{"formula": "CoAuC₂Se₂", "sg": "Pc, monoclinic", "case": "(001) plane strained biaxially by -1%", "xc": "PET-OMat-S (machine-learned potential)", "average volume per atom [Å³ per atom]": 13}
{"formula": "CrMoCN", "sg": "P3m1, trigonal", "xc": "PBEsol", "average volume per atom [Å³ per atom]": 11}
{"formula": "MgGeAs₂", "sg": "Pna2₁, orthorhombic", "xc": "BLYP+D3", "average volume per atom [Å³ per atom]": 25}
{"formula": "Sc₂InYN₄", "sg": "P2/m, monoclinic", "xc": "PET-OMat-S (machine-learned potential)", "average volume per atom [Å³ per atom]": 13}
{"formula": "Li₂Zn₂NP", "sg": "R3m, rhombohedral", "xc": "SevenNet-0 (machine-learned potential)", "average volume per atom [Å³ per atom]": 13}
{"formula": "Zr4Co2Cd5", "sg": "P2/m", "xc": "PBE", "average volume per atom [Å³ per atom]": 20}
{"formula": "ordered TlMg₀.₅Zn₀.₅H₃", "sg": "Fm3̄m, cubic", "case": "(110) plane strained biaxially by +2.4%", "xc": "PBEsol", "average volume per atom [Å³ per atom]": 12}
{"formula": "Hf₄NbN₅", "sg": "I4/mmm, tetragonal", "case": "(100) plane strained biaxially by -2.4%", "xc": "PBE", "average volume per atom [Å³ per atom]": 11}
{"formula": "Co2Cu3Al5", "sg": "P4/mmm", "xc": "SevenNet-l3i5 (machine-learned potential)", "average volume per atom [Å³ per atom]": 13}
{"formula": "TiPtAl₂", "sg": "Fm3̄m, cubic", "xc": "r2SCAN", "average volume per atom [Å³ per atom]": 15}
{"formula": "Ti₂FePt₃", "sg": "R3̄m, rhombohedral", "xc": "PBEsol", "remark": "doubtful", "average volume per atom [Å³ per atom]": 15}
{"formula": "Ge₃Si₁₁", "sg": "R3m, rhombohedral", "xc": "SevenNet-l3i5 (machine-learned potential)", "average volume per atom [Å³ per atom]": 21}